DFT results

formula & space group & system & method & remark & result \\
\hline
Br3F & Cmc21 & at 2 GPa & sX-LDA & - & mean electron mass 0.58 m_e \\
Mg4La2PtCd & Amm2 & - & DFT-LDA & - & density of states within about 0.2 eV of the Fermi level 0.635 states/eV per atom \\
MoCo4Al5 & P4/mmm & +1.2% biaxial strain in the (001) plane & WC & - & density of states within about 0.2 eV of the Fermi level 0.673 states/eV per atom \\
Nb3TiC2Ge2 & P3m1 & - & HSE06 hybrid DFT & - & lowest optical phonon at the zone centre (negative if imaginary) 101.0 cm⁻¹ \\
VPd3 & P63/mmc & +1.5% biaxial strain in the (0001) plane, other dimensions held & DFT (PBEsol) & - & density of states within about 0.2 eV of the Fermi level 0.852 states/eV per atom; spin polarisation near the Fermi level 64.26 %; largest spin moment on one atom 0.994 μB; magnetocrystalline anisotropy (positive for an easy axis) -0.112 meV/atom; magnetocrystalline anisotropy per volume (positive for an easy axis) -1.233 MJ/m³; orbital moment of the most magnetic element -0.002 μB \\
NaCl3 & R-3m & +1% [1-100] uniaxial strain & PET-OMat-S (machine-learned potential) & - & energy relative to the unstrained cell 0.039 meV/atom; uniaxial stress, positive in tension 0.048 GPa \\
Ruddlesden-Popper Ba2ZrO4 & I4/mmm & under +4.5% shear between [001] and [100] & HSE06 hybrid DFT & - & theoretical band gap 4.62 eV \\
Sc5AsSe4 & Immm & - & r2SCAN meta-GGA & - & volume 20.4 Å³/atom \\
Co2RuNi2Al5 & P4mm & - & DFT (PBEsol) & - & energy of formation -0.65 eV/atom \\
WPdNi6 & P4/mmm & - & DFT (PBEsol) & - & lowest optical phonon at the zone centre (negative if imaginary) 120.0 cm⁻¹ \\
Nb2Cu3Al & P63/mmc & - & r2SCAN meta-GGA & - & density of states within about 0.4 eV of the Fermi level 0.774 states/eV per atom; spin polarisation near the Fermi level -41.23 %; largest spin moment on one atom 0.530 μB \\
ordered In0.6Al0.4P0.6As0.4 & Cm & - & rSCAN & doubtful: it includes the strain energy of another functional's geometry & energy of formation -0.51 eV/atom \\
CuGaOSe & P3m1 & under 2.5 GPa & r2SCAN meta-GGA & - & change in volume -3.058 % \\
AlInSi2S6 & P312 & - & MACE-MPA-0+D3(BJ) (machine-learned potential) & - & bulk modulus 32 GPa \\
ScAgV2O7 & C2 & -1.6% uniaxial strain along [100] & HSE06 hybrid DFT & - & theoretical band gap 3.42 eV \\
InSbO2 & R-3m & - & MS0 & - & energy of formation -1.27 eV/atom \\